formula	symmetry	method	ΔE_f [eV per atom]	experimental value
cubic Laves phase Co₂Nb	-	revPBE+D3	-0.19	formation enthalpy -13.7 kcal/mol, or -0.198 eV/atom (298 K)
PrPt2	Fd-3m	OFR2	-1.07	-
η′-Cu₆Sn₅	-	vdW-DF3-opt2	-0.03	formation enthalpy -77.4 kJ/mol (η', 298 K)
tetragonal spinel Mn₂O₄Zn	-	r2SCANh	-2.02	formation enthalpy -1337 kJ/mol (hetaerolite, 298.15 K)
cubic ZrIr intermetallic	Pm3̄m	BEEF-vdW	-0.80	-
σ-AlTa₂	P4₂/mnm	DFT (r2SCAN)	-0.30	formation enthalpy -34.2 kJ/mol, or -0.118 eV/atom (298 K, Knudsen effusion mass spectrometry)
tetragonal GdAg₂ intermetallic	I4/mmm	revPBE	-0.29	-
cubic cesium sodium bismuth chloride (Cs₂NaBiCl₆)	Fm3̄m	BLYP	-1.68	-
BaHgS2	Pmc21	rVV10	-1.25	-
CsCl-type RuZr	-	hybrid DFT (HSE06)	-0.89	formation enthalpy -150 kJ/mol (calorimetry)
tetragonal Ge₃Nb₅	-	AM05	-0.56	-
zinc blende BrCu	-	PBE0	-0.52	formation enthalpy -25.3 kcal/mol, or -0.549 eV/atom (298 K)
monoclinic HgS₈Sb₄	C2/c	optB88-vdW	-0.29	-
mixed-valence perovskite AuCl₃Cs	-	r2SCAN0	-1.26	-
CsCu2I3	Cmcm	PBE+D3	-0.57	-
ilmenite BiNaO₃	-	DFT (PBEsol)	-1.21	-